With LDA, we obtain for InB2N3 (space group Fmm2) an enthalpy of formation of -0.67 eV atom⁻¹.
With r²SCAN, we obtain for ordered Cd0.4Zn0.6Se0.4Te0.6 (space group R3m) an enthalpy of formation of -0.62 eV atom⁻¹.
Calculations on ordered In0.5Ga0.5Sb0.5As0.5 (space group R3m) with GGA-PBE yield an enthalpy of formation of -0.21 eV atom⁻¹.
Calculations on AuInSn (space group Cm) with LDA yield an enthalpy of formation of -0.24 eV atom⁻¹.
Calculations on SnCSi6 (space group R3m) with PET-OMAD-S (machine-learned potential) yield an enthalpy of formation of 0.24 eV atom⁻¹.
Calculations on ordered In0.5Ga1.5NSb (space group R3m) with GGA-PBE yield an enthalpy of formation of 0.21 eV atom⁻¹.
Calculations on La3Ni5P (space group Imma) with GGA-PBE yield an enthalpy of formation of -0.52 eV atom⁻¹.
Calculations on ordered Hf0.5Zr0.5N (space group P-6m2) with GGA-PBEsol yield an enthalpy of formation of -2.13 eV atom⁻¹.
With PET-OMat-S+D3(BJ) (machine-learned potential), we obtain for HgSCl (space group P21/m) an enthalpy of formation of -0.40 eV atom⁻¹.
Calculations on CoFePt2Ni4 (space group Pmmm) with GGA-PBEsol (remark: doubtful: it includes the strain energy of another functional's geometry) yield an enthalpy of formation of -0.09 eV atom⁻¹.
Calculations on SnCdO2 (space group P4mm) with optB88-vdW yield an enthalpy of formation of -1.15 eV atom⁻¹.
Calculations on ThAl4C4 (space group I4/m) with r²SCAN yield an enthalpy of formation of -0.39 eV atom⁻¹.
With TPSS, we obtain for TiSi3C4 (space group P3m1) (remark: doubtful: it includes the strain energy of another functional's geometry) an enthalpy of formation of -0.26 eV atom⁻¹.
With GGA-PBE, we obtain for ZrCrN2 (space group P4/mmm) an enthalpy of formation of -1.04 eV atom⁻¹.
With GGA-PBE, we obtain for TbMnHg3 (space group Pm-3m) an enthalpy of formation of -0.15 eV atom⁻¹.
With WC, we obtain for W2C (ditungsten carbide) (space group P-31m) (remark: doubtful: it includes the strain energy of another functional's geometry) an enthalpy of formation of -0.06 eV atom⁻¹. When W2C (hexagonal) is measured, the formation enthalpy is -26.4 kJ/mol (298 K).